Computed values

| Crystal | Space group | Functional | Remark | ΔH<sub>mix</sub> relative to Hf<sub>2</sub>TaTe<sub>6</sub> (C2/m) and Zr<sub>2</sub>TaTe<sub>6</sub> (C2/m) [meV atom⁻¹] |
|---|---|---|---|---|
| HfZrTaTe<sub>6</sub> | Cm, #8 | SevenNet-0 (machine-learned potential) | doubtful: it includes the strain energy of another functional's geometry | -0.039 |